DFT results

ferroelectric lithium metaniobate / py-sc-fermi, on r2SCAN's energies with HSE06's band edges / log10 of the electron carrier density n (cm⁻³) at room temperature 12.6 / Fermi level position below the conduction band minimum at room temperature 0.49 eV / log₁₀ of the number of donor atoms incorporated in the lattice per cubic centimeter 20.4
SnZnMgO4 (Imma) / py-sc-fermi, on r2SCAN's energies with HSE06's band edges / log10 of the electron carrier density n (cm⁻³) at room temperature 16.0 / Fermi level position below the conduction band minimum at room temperature 0.16 eV
W2Sr3O9 (C2/c) / py-sc-fermi, on r2SCAN's energies with HSE06's band edges / log10 of the electron carrier density n (cm⁻³) at room temperature 10.9 / Fermi level position below the conduction band minimum at room temperature 0.52 eV